Within PET-OMAD-S (machine-learned potential), Ge5 Pb1 Si4 (I-4m2, No. 119) (+1% biaxial strain parallel to (001)) is found to have a volume of 23.2 Å³ per atom. Li2CoVF7 (Imma) was studied in PBE+U, where its largest spin moment on one atom equals 2.790 μB. zinc-blende SnGe was studied in MACE-MPA-0 (machine-learned potential), where its energy relative to the R3m structure equals -51.59 meV/atom. Within r²SCAN, Mn1 O1 Te1 Zn1 (P3m1, No. 156) is found to have a net moment of 1.25 μB per atom. Within GGA-PBEsol, K<sub>2</sub>TaNbO<sub>6</sub> (potassium tantalum niobium oxide) (Amm2, No. 38) is found to have a volume of 19.6 Å³ per atom. WMoCo6 (P-6m2) (+1% biaxial strain in the (0001) plane) was studied in EAM (force field), where its volume equals 12.3 Å³ per atom. Ge1 Ni4 Si3 (Amm2, No. 38) was studied in r²SCAN, where its lattice constant a equals 3.207 Å, its lattice constant b equals 6.266 Å, its lattice constant c equals 9.375 Å, its density equals 6.905 g/cm³, its mean distance to the nearest neighbour equals 2.327 Å and its shortest distance from Ni to its first shell of neighbours equals 2.317 Å. Ga<sub>5</sub>AlP<sub>6</sub> (gallium aluminum phosphide) (P3m1, No. 156) was studied in HSE06@PBE, where its theoretical band gap equals 2.14 eV.